Computed values

Compound, Theory, Result
"F–H bond cleavage in adsorbed HF on Rh(111), leaving F* and H*", rev-vdW-DF2, "length of the breaking F-H bond in the transition state 1.39 Å; magnitude of the imaginary vibrational wavenumber at the saddle point, slab kept rigid 753 cm^-1; net charge on the adsorbate at the saddle point (Bader partitioning) -0.38 e; ZPE(TS) − ZPE(reactant state) -0.14 eV"
the reaction HF* + O* → OH* + F* on W(110), rev-vdW-DF2, "length of the breaking F-H bond in the transition state 1.10 Å; H–O distance in the transition state, forming bond 1.28 Å; magnitude of the imaginary vibrational wavenumber at the saddle point, slab kept rigid 313 cm^-1; net charge on the adsorbate at the saddle point (Bader partitioning) -1.24 e; ZPE(TS) − ZPE(reactant state) -0.02 eV"
formation of adsorbed fluorine and hydrogen atoms from adsorbed HF on silicon-terminated hexagonal MoSi₂(101̄1), rev-vdW-DF2, "length of the breaking F-H bond in the transition state 1.13 Å; magnitude of the imaginary vibrational wavenumber at the saddle point, slab kept rigid 620 cm^-1; net charge on the adsorbate at the saddle point (Bader partitioning) -0.37 e; ZPE(TS) − ZPE(reactant state) -0.11 eV"